First-principles data

According to GAM, a neutral Liᵢ center in HMnNiO₃ (space group Cmc2₁) (simulation box of 24 atoms) has a computed largest eigenvalue gap in the neighborhood of the Fermi level of 0.534 eV and a computed energy gap between occupied and unoccupied states of 0.000 eV.
According to SCAN+rVV10, the (010) surface of Cu₂SiTe₃ (space group Fdd2) (12.5 Å thick film) has a CBM depth below vacuum of 4.94 eV.
At the LDA level, the (001) surface of VMo (space group P4/nmm) (12.2 Å film) (remark: doubtful: it includes the strain energy of another functional's geometry) shows a surface formation energy of 3.83 J/m^2.
According to LDA, a neutral Oᵢ center in UWB₄ (space group Cmmm) (simulation box of 24 atoms) has a near-Fermi-level density of states (DOS, window half-width ≈ 0.4 eV) of 0.815 states/eV per atom and a largest single-site spin moment (m_max) of 0.000 Bohr magnetons.
According to r2SCAN+rVV10, the (010) surface of KHO (space group P2₁/c) (3.9 Å thick film) has an ionization potential (IP) of 4.36 eV.
According to LDA, the (112̄0) surface of B₅PAs₃Sb (space group R3m) (3.4 Å thick film) has an ionization potential (IP) of 5.55 eV.
At the HSE06 level, Rb substituting for K (12-fold site) in K3CrO8 (space group I-42m) (1 in 6) shows a computed largest eigenvalue gap in the neighborhood of the Fermi level of 3.954 eV, a computed energy gap between occupied and unoccupied states of 3.954 eV, a total spin moment per cell of 2 Bohr magnetons and a largest single-site spin moment (m_max) of 1.226 Bohr magnetons.
At the r²SCAN level, Cs₄RhO₄ (space group C2/m) shows a largest single-site spin moment (m_max) of 1.630 Bohr magnetons and a median energy of optical excitations of 6.058 eV.
At the PBEsol+DMFT level, a Sr_Ba center in hexagonal perovskite barium nickelate (site fraction 1/6) shows a largest persistent d-electron local moment in the paramagnet of 0.000 Bohr magnetons and a largest equal-time local magnetic moment of any d shell of 1.181 Bohr magnetons.
At the r²SCAN level, a Bi_Sn center (site 2 of 3) in Sn₃GeSi₆ (space group R3m) (site fraction 1/12) shows a lattice parameter a of 4.126 angstrom, a cell length c of 50.33 angstrom, a mean distance between the dopant and its 4 nearest neighbours of 2.681 angstrom and a ΔV/V (per-atom volumes) of 0.840 %.
According to r²SCAN, Y₆CoSb₂ (space group P6̄2m) has an enthalpy of formation of -0.67 eV per atom.
According to r2SCAN+D3(BJ), an ultrathin sheet of gallium(III) sulfide (space group Cmc2₁) (1-layer slab) (remark: doubtful) has an average electron effective mass of 0.64 mₑ.
At the PBEsol level, a Mn_Ti center (next to 8 Pt, 2 Ta and 2 Ti) in Ti₂TaPt₃ (space group Imma) (site fraction 1/12) shows a near-Fermi-level density of states (DOS, window half-width ≈ 0.4 eV) of 0.798 states/eV per atom, a spin polarization near the Fermi level of -0.98 % and a largest single-site spin moment (m_max) of 2.549 Bohr magnetons.
At the r²SCAN level, a neutral V_Si center in ZrPtSi (space group P6₃mc) (36-atom supercell, referenced to the pure elements) shows a formation enthalpy of 2.82 eV.
At the Stillinger-Weber (force field) level, Cd₄Zn₆TeS₃Se₆ (space group Pm) shows an isotropic shear modulus μ (Hill approximation) of 33.56 GPa, a Young's modulus (Voigt–Reuss–Hill average) of 86.29 GPa, a highest Gamma-point phonon wavenumber of the calculated cell of 420.6 cm⁻¹, a mixing enthalpy with respect to R3m Cd₂Zn₃S₂Se₃ and R3m Cd₂Zn₃Te₂Se₃ of -6.954 meV atom⁻¹, a ν (Hill average) of 0.286 and a polycrystalline longitudinal sound velocity of 4.621 km s⁻¹.
At the optB88-vdW level, ZrTaS₂Te₂ (space group P3m1) shows a near-Fermi-level density of states (DOS, window half-width ≈ 0.4 eV) of 0.489 states/eV per atom.
According to SOGGA, the (010) surface of lanthanum cobalt manganite (space group P2₁/c) (10.8 Å thick film) has a near-Fermi-level density of states (DOS, window half-width ≈ 0.2 eV) of 0.478 states/eV per atom, a spin polarization near the Fermi level of -96.65 % and a largest single-site spin moment (m_max) of 2.758 Bohr magnetons.
At the HSE06 level, the (100) surface of gadolinium(III) telluride (space group Pnma) (17.9 Å thick film) shows a CBM depth below vacuum of 4.78 eV.
According to r²SCAN, a vanadium atom occupying a Nb lattice site (site 1 of 4) in Nb₆WIr (space group Amm2) (site fraction 1/24) has a ΔE_sub of 0.17 eV.
According to r2SCAN+rVV10, a neutral V_Zn center in Cs₄CdZnPb₂ (space group C2/m) (simulation box of 32 atoms) has a total spin moment per cell of 0.000 Bohr magnetons and a largest single-site spin moment (m_max) of 0.000 Bohr magnetons.
According to HSE06, an As_S center (next to 2 Cd and 2 Mg) in Mg₂CdZn₂S₅ (space group I4̄m2) (site fraction 1/25) has a computed largest eigenvalue gap in the neighborhood of the Fermi level of 1.541 eV, a computed energy gap between occupied and unoccupied states of 1.338 eV, a total spin moment per cell of 1 Bohr magnetons and a largest single-site spin moment (m_max) of 0.391 Bohr magnetons.
At the HLE17 level, a neutral Au-on-Mg antisite (next to 5 Au, 4 Mg and 4 Zr) in Mg3ZrAu2 (space group Pmc21) (24-atom cell) shows a near-Fermi-level density of states (DOS, window half-width ≈ 0.4 eV) of 0.515 states/eV per atom.
At the MVS level, a Sn_Al center in orthorhombic gadolinium aluminate (site fraction 1/8) shows a total spin moment per cell of 55 Bohr magnetons and a largest single-site spin moment (m_max) of 6.648 Bohr magnetons.
At the MACE-MPA-0 (machine-learned potential) level, Mn6Rh5Pd (space group Cmmm) shows a mean atomic volume of 14.4 Å³/atom.